DFT results

monoclinic titanium triselenide [P21/m] by optB86b-vdW -> formation energy -0.86 eV per atom